Computed values

harmonic transition-state theory on RPBE//rev-vdW-DF2 gives the bond scission of adsorbed CH2CHCH2 that gives CH2CCH2* and H* on iridium (111) a log10 of the forward rate constant in s⁻¹ (200 °C) of 8.7, a log10 of the forward rate constant in s⁻¹ (300 °C) of 9.3, a log10 of the forward rate constant in s⁻¹ (400 °C) of 9.8 and a log10 of the backward rate constant in s⁻¹ (300 °C, per site at unit coverages) of 8.8.
harmonic transition-state theory on RPBE//rev-vdW-DF2 gives HF* dissociation into F* + H* over Si-terminated IrSi(011) (axis order b < a < c) a log10 of the forward rate constant in s⁻¹ (200 °C) of 9.2, a log10 of the forward rate constant in s⁻¹ (300 °C) of 9.6, a log10 of the forward rate constant in s⁻¹ (400 °C) of 9.9, a log10 of the backward rate constant in s⁻¹ (300 °C, per site at unit coverages) of -2.7 and a log10 of the reaction probability per collision from the gas (300 °C) of -3.5.
harmonic transition-state theory on rev-vdW-DF2 gives *MoF5 + *SiH3 → *MoF4 + *SiH3F on Si-terminated Mo3Si(110) (remark: this method missed its lab check on barriers) a log10 of the forward rate constant in s⁻¹ (200 °C, per site at unit coverages) of 7.3, a log10 of the forward rate constant in s⁻¹ (300 °C, per site at unit coverages) of 8.2 and a log10 of the forward rate constant in s⁻¹ (400 °C, per site at unit coverages) of 8.9.
harmonic transition-state theory on rev-vdW-DF2 predicts that the reaction SiH2F2* → SiH2F* + F* on Si-terminated MnP-type RhSi(011) (axes b < a < c) (remark: this method missed its lab check on barriers; further bonds break past the saddle) has a log10 of the forward rate constant in s⁻¹ (200 °C) of 8.8, a log10 of the forward rate constant in s⁻¹ (300 °C) of 9.5, a log10 of the forward rate constant in s⁻¹ (400 °C) of 9.9, a log10 of the backward rate constant in s⁻¹ (300 °C, per site at unit coverages) of 1.9 and a log10 of the reaction probability per collision from the gas (300 °C) of -2.1.
harmonic transition-state theory on optB88-vdW//rev-vdW-DF2 gives the reaction Rh(EtCp)(chd)* → Rh(cyclo[C(CHCH3)CHCHCHCH])(chd)* + H* on Rh(211) (chd: 1,3-cyclohexadiene) (remark: the same calculation in rev-vdW-DF2 missed its lab check on barriers) a log10 of the forward rate constant in s⁻¹ (200 °C) of 5.8, a log10 of the forward rate constant in s⁻¹ (300 °C) of 7.1, a log10 of the forward rate constant in s⁻¹ (400 °C) of 8.0, a log10 of the backward rate constant in s⁻¹ (300 °C, per site at unit coverages) of -5.1 and a log10 of the reaction probability per collision from the gas (300 °C) of 0.0.
harmonic transition-state theory on optB88-vdW//rev-vdW-DF2 gives CH3C* → CH2C* + H* on the Si-terminated TaSi2(10-12) surface (remark: the same calculation in rev-vdW-DF2 missed its lab check on barriers) a log10 of the forward rate constant in s⁻¹ (200 °C) of 4.8, a log10 of the forward rate constant in s⁻¹ (300 °C) of 6.2, a log10 of the forward rate constant in s⁻¹ (400 °C) of 7.2 and a log10 of the backward rate constant in s⁻¹ (300 °C, per site at unit coverages) of 7.2.
harmonic transition-state theory on r²SCAN+rVV10//rev-vdW-DF2 predicts that the bond scission of adsorbed SiH2Br2 that gives SiH2Br* and Br* on molybdenum (110) (remark: the same calculation in rev-vdW-DF2 missed its lab check on barriers; it probably has a faster way to split; further bonds break past the saddle) has a log10 of the forward rate constant in s⁻¹ (200 °C) of 11.3, a log10 of the forward rate constant in s⁻¹ (300 °C) of 11.6, a log10 of the forward rate constant in s⁻¹ (400 °C) of 11.8, a log10 of the backward rate constant in s⁻¹ (300 °C, per site at unit coverages) of 1.5 and a log10 of the reaction probability per collision from the gas (300 °C) of 0.0.
harmonic transition-state theory on rev-vdW-DF2 predicts that SiFI2* decomposition to SiI2* + F* on the Si termination of C49-TiSi2(021) in the a < c < b cell setting (remark: this method missed its lab check on barriers; the surface itself rearranges; only an estimate, as no saddle converged) has a log10 of the forward rate constant in s⁻¹ (200 °C) of 6.6, a log10 of the forward rate constant in s⁻¹ (300 °C) of 7.7 and a log10 of the forward rate constant in s⁻¹ (400 °C) of 8.4.
harmonic transition-state theory on optB88-vdW//rev-vdW-DF2 gives the dissociation of adsorbed cyclo[C(CH2CH3)(SiH3)CHCHCHCH] into adsorbed EtCp and SiH3 on the Si-terminated (111) surface of CoSi2 (remark: the same calculation in rev-vdW-DF2 missed its lab check on barriers) a log10 of the forward rate constant in s⁻¹ (200 °C) of 3.8, a log10 of the forward rate constant in s⁻¹ (300 °C) of 5.3, a log10 of the forward rate constant in s⁻¹ (400 °C) of 6.3, a log10 of the backward rate constant in s⁻¹ (300 °C, per site at unit coverages) of -2.2 and a log10 of the reaction probability per collision from the gas (300 °C) of -6.0.
harmonic transition-state theory on rev-vdW-DF2 gives the reaction CHNH2* → CNH2* + H* on Ru(10-15) (remark: this method missed its lab check on barriers) a log10 of the forward rate constant in s⁻¹ (200 °C) of 11.8, a log10 of the forward rate constant in s⁻¹ (300 °C) of 12.0, a log10 of the forward rate constant in s⁻¹ (400 °C) of 12.1 and a log10 of the backward rate constant in s⁻¹ (300 °C, per site at unit coverages) of 5.6.
harmonic transition-state theory on rev-vdW-DF2 gives the breakup of surface-bound CH2CC into an adsorbed CHCC fragment and one hydrogen adatom on the scandium/silicon-terminated (010) face of ScSi (c the shortest axis, b the longest) (remark: this method missed its lab check on barriers) a log10 of the forward rate constant in s⁻¹ (200 °C) of 1.9, a log10 of the forward rate constant in s⁻¹ (300 °C) of 4.0 and a log10 of the forward rate constant in s⁻¹ (400 °C) of 5.4.
harmonic transition-state theory on optB88-vdW//rev-vdW-DF2 predicts that the bond scission of adsorbed ZnCl2 that gives ZnCl* and Cl* on nickel (111) (remark: the same calculation in rev-vdW-DF2 missed its lab check on barriers) has a log10 of the forward rate constant in s⁻¹ (200 °C) of 11.7, a log10 of the forward rate constant in s⁻¹ (300 °C) of 11.8, a log10 of the forward rate constant in s⁻¹ (400 °C) of 11.9, a log10 of the backward rate constant in s⁻¹ (300 °C, per site at unit coverages) of 8.2 and a log10 of the reaction probability per collision from the gas (300 °C) of 0.0.
harmonic transition-state theory on optB88-vdW//rev-vdW-DF2 gives SiBrI3* → SiI3* + Br* on the Si-terminated NbSi2(10-12) surface (remark: the same calculation in rev-vdW-DF2 missed its lab check on barriers; the path may rise further; it probably has a faster way to split; only an estimate, as no saddle converged; further bonds break past the saddle) a log10 of the forward rate constant in s⁻¹ (200 °C) of 10.4, a log10 of the forward rate constant in s⁻¹ (300 °C) of 10.7, a log10 of the forward rate constant in s⁻¹ (400 °C) of 10.9, a log10 of the backward rate constant in s⁻¹ (300 °C, per site at unit coverages) of -2.0 and a log10 of the reaction probability per collision from the gas (300 °C) of 0.0.
harmonic transition-state theory on r²SCAN+rVV10//rev-vdW-DF2 gives the elementary step PH2* → PH* + H* at the Al/Ir-terminated (110) surface of IrAl (remark: the same calculation in rev-vdW-DF2 missed its lab check on barriers; the saddle is mainly another motion than the bond's breaking) a log10 of the forward rate constant in s⁻¹ (200 °C) of 5.4, a log10 of the forward rate constant in s⁻¹ (300 °C) of 6.8, a log10 of the forward rate constant in s⁻¹ (400 °C) of 7.8 and a log10 of the backward rate constant in s⁻¹ (300 °C, per site at unit coverages) of 5.2.
harmonic transition-state theory on RPBE//rev-vdW-DF2 predicts that the reaction CH2CH* → CH2C* + H* on Si-terminated ZrSi2(021) (axes c < a < b) has a log10 of the forward rate constant in s⁻¹ (200 °C) of 3.4, a log10 of the forward rate constant in s⁻¹ (300 °C) of 5.1, a log10 of the forward rate constant in s⁻¹ (400 °C) of 6.3 and a log10 of the backward rate constant in s⁻¹ (300 °C, per site at unit coverages) of 7.8.
harmonic transition-state theory on RPBE//rev-vdW-DF2 gives the reaction Al(Cp)* → Al* + (Cp)* on Al/Rh-terminated RhAl(110) (remark: DFT didn't follow the whole path) a log10 of the forward rate constant in s⁻¹ (200 °C) of -4.4, a log10 of the forward rate constant in s⁻¹ (300 °C) of -1.5, a log10 of the forward rate constant in s⁻¹ (400 °C) of 0.5, a log10 of the backward rate constant in s⁻¹ (300 °C, per site at unit coverages) of 10.6 and a log10 of the reaction probability per collision from the gas (300 °C) of 0.0.